First-principles data

crystal	system	theory	remark	gain in potential energy (at 30 fs) [eV]	gain in potential energy (at 61.1 fs) [eV]	gain in potential energy (at 97.1 fs) [eV]	gain in potential energy (at 110.6 fs) [eV]	gain in potential energy (at 124.1 fs) [eV]	gain in potential energy (at 151.1 fs) [eV]
aminated monoclinic HfO2(001), with 3.8 bridging NH2 and 3.8 bridging OH per nm², after adding 3.8 HF per nm²	one impact of a neutral 50 eV Ar atom, 0° off-normal, 0 K slab, initial line of flight 0.12 Å from F (0.3 Å above z = 0) and 1.94 Å from Hf (0.8 Å below), depth z positive into the slab from the outermost host atom	r²SCAN molecular dynamics	the total energy wasn't well conserved; one trajectory, not a mean	21.69	27.95	28.91	25.00	24.55	20.04